First-principles data

Compound; Symmetry; Case; Functional; Result
monoclinic ordered ZnS0.375Te0.625; Pm, no. 6; Cu_Zn center (site 6 of 8), on 1 of 16 sublattice sites; PBEsol; "computed widest gap near the Fermi level 0.327 eV; computed gap between filled and empty levels 0.000 eV"
MgIr2; P63/mmc; (10-10) surface, 13.4 Å film; MACE-MPA-0 (machine-learned potential); surface energy 1.71 J/m2